Simulation summary

According to PBEsol, WCo₄Al₃ (No. 139) has a density of states within about 0.2 eV of the Fermi level of 0.494 states/eV per atom, a spin polarisation near the Fermi level of 21.50 %, a shear modulus (Hill average) of 108.0 GPa, a Young's modulus (Hill average) of 276.3 GPa, an elastic constant C11 of 379.4 GPa and an elastic constant C12 of 90.13 GPa.

At the PBEsol level, Pt₂Ge (No. 194) shows a density of states within about 0.2 eV of the Fermi level of 0.528 states/eV per atom.

According to OFR2, CoAsS (Pmn21) has a density of states within about 0.2 eV of the Fermi level of 0.056 states/eV per atom.

According to r2SCAN-L, CaInSn (No. 194) (at a pressure of 2 GPa) has a density of states within about 0.2 eV of the Fermi level of 0.328 states/eV per atom.